First-principles data

compound, symmetry, theory, result
Cs2LiLuCl6, R-3m, r2SCAN, E_form -2.43 eV/atom
BAlNP, Pmc21, PBEsol, calculated band gap 0.64 eV